First-principles data

tetragonal Ge1 Li2 Sr1 Te4 [#121] by r²SCAN => density 4.61 g cm⁻³, E_hull (compound itself excluded from the hull) 4 meV per atom, cohesive energy of the solid 3.22 eV per atom
orthorhombic Hg3 Sn3 Th2 [#47] by r²SCAN => bulk modulus B 75 GPa
A15 Mo3Ir (3 2 1) by r²SCAN => electron work function 4.29 eV
monoclinic Cd3 K2 P4 Sn1 [#8] by HSEsol => computed minimum vertical gap between the valence and conduction bands 0.12 eV, computed band gap with SOC 0.12 eV, density 4.33 g cm⁻³, E_hull (compound itself excluded from the hull) -7 meV per atom